{"formula": "monoclinic Tl₂Ga₂S₂TeSe", "sg": "Pm", "xc": "GGA-PBEsol", "average distance from the Tl site to its 4 nearest neighbors [angstrom]": 2.778}